Computed values

crystal & system & functional & remark & result \\
\hline
bare Rh(111) & C atom (bonded to H and 2 C) of intact adsorbed MgCp2, coverage 1.01 per nm² & RPBE ΔSCF on r2SCAN+rVV10 geometries & its lab check passed, but had no case like this; partly dissociated, with a bond stretched by over 18%; at best metastable, as a reacted form is lower & core-level C 1s binding energy (from the Fermi level, calibrated to one measured line) 283.93 eV \\
the gas-phase dissociation SiH2(PH3) → SiH(PH3) + H & - & r2SCAN-D4//ωB97X-D3(BJ) & not checked against measurements & bond dissociation energy at 0 K 3.05 eV \\
fluorinated α-Al2O3(0001), with 10.2 F per nm² & reaction AlBr* + F* + SiBr4(g) → AlBr2* + SiFBr3(g) at a top Al atom (originally bonded to 3 F and 3 O), in a rebuilt form of the surface, 1.37 nm² cell & HSE06-D3(BJ)//r2SCAN+rVV10 & not checked against measurements; the starting site has a lower form; the surface has many rebuilt forms, and lower ones may exist & reaction energy of the ligand's uptake -0.27 eV \\
isolated neutral H–Rb atom pair & lowest state found, E(AB) − E(A) − E(B) & scalar-relativistic Hartree-Fock & not checked against measurements & interaction energy (2 Å apart) -0.385 eV \\
methylated amorphous SiO2 (a model of SiOCH), with 2.8 Si-CH3 and 1.4 OH per nm² & reaction [C2H3O2]* + RuCpEt(CO)2 → [C2H3O2]Ru(C5H5)Et(CO)* + CO (RuCpEt(CO)2 = dicarbonyl(cyclopentadienyl)(ethyl)ruthenium) at a full inhibitor layer of acetic acid (bound by AcOH + OH* → C2H3O2* + H2O; 0.7 per nm²), 1.45 nm² cell & r2SCAN+rVV10 & not checked against measurements; one patch of a glass that a learned potential made; the slab may have a lower form & reaction energy (from the separated reactants to the adsorbed products) 1.43 eV; reaction energy (from the separated reactants to the separated products) 1.66 eV \\
polar Pca2₁ HfO$_{2}$ with cation-site fractions of 3.12% Al and 3.12% Ta & unstressed, disorder represented by a single Hf$_{30}$AlTaO$_{64}$ quasirandom cell & r2SCAN+rVV10 & not checked against measurements & Hill bulk modulus 219 GPa; Hill shear modulus 117 GPa \\
the aqueous cleavage of the Si-O bond of Si(OH)3-OSiF3 (a cluster model of SiO2) by OH⁻ & 3 further explicit waters, etchant at 1 mol/L, associative path & LC-ωPBE-D3(BJ)/SMD//B3LYP-D4 & this method missed its lab check & Gibbs energy barrier at 25 °C (largest rise from the reactants or any minimum reached first) 54.3 kJ/mol; log10 of the Eyring rate per bond in s⁻¹ (25 °C, 1 mol/L of etchant) 3.3 \\
gas-phase reaction Nb(CH3O)5 → Nb(CH3O)3(HCHO) + CH3OH & - & transition-state theory on PBE0-D3(BJ) with Lindemann falloff & the same calculation in ωB97M-V missed its lab check on main-group rates & log10 of the rate constant in s⁻¹ (300 °C, in 100 Pa of N2) -3.0 \\
amorphous In-Ga oxide (In:Ga = 3:1) & O atom (bonded to 3 In; 2.95 Å from the defect) at an O vacancy (charge +2; the missing O was bonded to 3 In; nearest metals In at 2.3 Å, In at 2.4 Å, In at 2.5 Å, In at 2.8 Å and Ga at 3.7 Å) & DFT (r2SCAN) & not checked against measurements; a learned potential made the glass; without the cell's charged background, about 0.2 eV higher per unit of positive charge; with the core hole its sign may differ & initial-state O 1s binding-energy shift (relative to its element's mean in the defect-free film) 0.22 eV; initial-state O 1s binding-energy shift (relative to the same atom without the defect) 0.20 eV \\
extra H atom at an interstitial site near the amorphous HfO$_{2}$/amorphous Al$_{2}$O$_{3}$ interface & amorphous HfO$_{2}$ layer, 2.3 Å away from interface 2, bonded to 1 oxygen when the charge is +1 and to 2 hafnium when it is -1, Fermi level at the top of the valence band of amorphous HfO$_{2}$, with respect to H$_{2}$ molecules & HISS & one site in one model; the H stays a proton, with its electrons on the stack's own atoms; not checked against measurements & formation energy (charge 0) 1.54 eV \\
amorphous mixed oxide of indium, gallium and zinc in the atomic proportions 1:1:2 & O atom (neighbours Ga at 1.83 Å (which has 3 O), Ga at 1.84 Å (4 O), Zn at 2.05 Å (4 O); 3.64 Å from the defect) at an O vacancy (charge +1; the missing O was bonded to 1 In, 1 Ga and 2 Zn; nearest metals Zn at 2.2 Å, Ga at 2.3 Å, In at 2.5 Å, Zn at 2.7 Å and Zn at 2.9 Å) & HSE06 on r2SCAN geometries & a learned potential made the glass; this form is never the stable one in HSE06 & net s spin on the atom (in its PAW sphere) 0.008 electrons; net p spin on the atom (in its PAW sphere) 0.082 electrons \\
Si & point defect Cr$_{Si}$, charge -1, spin 3/2, about C3v symmetry, nucleus: Si with 4 Si at 2.32 to 2.36 Å, 3.8 Å from the atom with the most spin, mean of 3 alike & DD-PBE0 on HSE06 geometries & - & net spin on the atom (in its Voronoi cell) 0.002 electrons \\
interstitial hydrogen close to the interface between Al$_{2}$O$_{3}$ and GaN(0001) & 5.1 Å into the GaN from interface 2, the N face, (000-1), of GaN against Al2O3, bonded to 1 N at charge +1, bonded to 3 Ga at charge -1, Fermi level at the VBM of GaN, against H2 molecules & DFT (r2SCAN) & one site in one model; not checked against measurements & formation energy (charge +1) -0.19 eV; formation energy (charge 0) 2.90 eV; formation energy (charge -1) 4.31 eV \\
reaction cyclo[C(CHCH3)CHCHCHCH]* → cyclo[C(CH)CHCHCHCH]* + CH3* on δ-Ni2Si(100) & - & non-spin-polarized r2SCAN+rVV10//rev-vdW-DF2 in VASP & the same calculation in rev-vdW-DF2 missed its lab check; these minima needn't be the lowest & forward barrier from the local minimum just before the transition state 1.234 eV; reverse barrier from the local minimum just after the transition state 0.153 eV \\
Si–N bond cleavage by F⁻ in the silicon nitride cluster model Si(NHSiH$_{3}$)(NH$_{2}$)$_{2}$-NHSiH$_{3}$ in aqueous solution & 3 additional explicit water molecules, 1 M etchant, associative mechanism & PBE0-D3(BJ)/SMD//B3LYP-D4 & this method missed its lab check & Gibbs energy of the reactant complex relative to the separated reactants (25 °C) 18.5 kJ/mol; Gibbs energy of the first transition state relative to the separated reactants (Si-F forms, 25 °C) 57.8 kJ/mol; Gibbs energy of the first intermediate relative to the separated reactants (adduct, 25 °C) 43.8 kJ/mol; Gibbs energy of the second intermediate relative to the separated reactants (adduct, 25 °C) 71.7 kJ/mol; Gibbs energy of the third transition state relative to the separated reactants (Si-N breaks, 25 °C) 83.0 kJ/mol; Gibbs energy of the product complex relative to the separated reactants (25 °C) 21.3 kJ/mol \\
amorphous Ta$_{2}$O$_{5}$ with 4.7 OH per 100 Å² of surface & reaction [C2H5O]* + MoCl5 → Cl* + [C2H5O]MoCl4 at a full inhibitor layer of ethanol (bound by EtOH + OH* → C2H5O* + H2O; 4.7 per nm²), less one molecule per cell,, supercell area of 1.27 nm² & optB88-vdW//r2SCAN+rVV10 & not checked against measurements; one patch of a glass that a learned potential made; the separated products may be too high; the slab has a lower form & reaction energy (from the separated reactants to the separated products) -0.23 eV \\
the reaction CH3C(CH2)CH3* + O* → CH3C(CH2)CH2* + OH* on Mo(111) & - & harmonic transition-state theory on rev-vdW-DF2 & this method missed its lab check on barriers & log10 of the forward rate constant in s⁻¹ (200 °C, per site at unit coverages) 5.9; log10 of the forward rate constant in s⁻¹ (300 °C, per site at unit coverages) 7.0; log10 of the forward rate constant in s⁻¹ (400 °C, per site at unit coverages) 7.9; log10 of the backward rate constant in s⁻¹ (300 °C, per site at unit coverages) 8.6 \\
amorphous mixed oxide of indium, gallium and zinc in the atomic proportions 2:1:1 & O atom (bonded to 2 In, 1 Ga and 1 Zn; 3.86 Å from the defect) at interstitial H (charge -1; as a hydroxyl; nearest metals In at 2.6 Å, In at 2.7 Å, Zn at 2.8 Å, Ga at 2.8 Å and Zn at 3.2 Å) & HSE06 on r2SCAN geometries & such values missed their lab check; a learned potential made the glass; it may ionize in a larger cell; metals trap two of the electrons, and in HSE06 such forms are almost never as stable as charge +1; the sign means little, as η is near 1 & quadrupole coupling C_Q of ¹⁷O -2.46 MHz \\
CO + F⁺ + 2e⁻ channel in the electron ionization of gas-phase FCO & - & B2GP-PLYP-D3(BJ)//ωB97X-D3(BJ) & not checked against measurements & thermochemical threshold energy at 0 K 18.88 eV \\
CHF3 adsorbed on bare cubic TaN(100), distorted & coverage 0.65 per nm², intact & rev-vdW-DF2 & the thin slab distorts; the surface is metastable, as it has a lower form & shortest bond from adsorbate F to surface Ta 2.54 Å \\
gas-phase dissociative ionization e⁻ + TiF4(OMe2) → TiF3(OMe2)⁺ + F + 2 e⁻ & - & PBE0-D3(BJ)//ωB97X-D3(BJ) & not checked against measurements & thermochemical threshold energy at 0 K 12.24 eV \\
Ti–O bond cleavage in Ti(OH)$_{3}$-OTi(OH)$_{3}$ (a cluster model of TiO$_{2}$) by Cl⁻ in aqueous solution & with 3 extra explicit water molecules and 1 M etchant, route where the new group first attaches to the metal & LC-ωPBE-D3(BJ)/SMD//B3LYP-D4 & this method missed its lab check; the metal has fewer neighbors than in many solids, so may react far more easily than its film; the metal may hold too few waters; ωB97M-V's barriers on metals are below measured ones; forms with a further bridge, which can be much lower, were left out & Gibbs energy barrier at 25 °C (largest rise from the reactants or any minimum reached first) 55.9 kJ/mol; log10 of the Eyring rate per bond in s⁻¹ (25 °C, 1 mol/L of etchant) 3.0 \\
dissociation of adsorbed cyclo[CH(SiI$_{2}$)CHCHCHCH] into adsorbed Cp and adsorbed SiI$_{2}$ on Si-terminated C54-TiSi$_{2}$(111) & - & harmonic transition-state theory on rev-vdW-DF2 & this method missed its lab check on barriers & log10 of the forward rate constant in s⁻¹ (200 °C) 8.8; log10 of the forward rate constant in s⁻¹ (300 °C) 9.5; log10 of the forward rate constant in s⁻¹ (400 °C) 10.0 \\
a-Al$_{2}$O$_{3}$/a-InGaZnO$_{4}$ stack & In atom (bonded to 5 O at 2.16 to 2.38 Å and 1 N at 2.21 Å; bonded to the added N; 1.0 Å into the amorphous InGaZnO4 from the interface) at an O vacancy with added NH (charge 0; 1.2 Å into the amorphous InGaZnO4 from the interface) in a stack & HSE06 ΔSCF & atoms' shifts narrowly missed their lab check; one small model of the interface & core-level In 3d binding-energy shift (relative to the same atom without the defect) -0.13 eV \\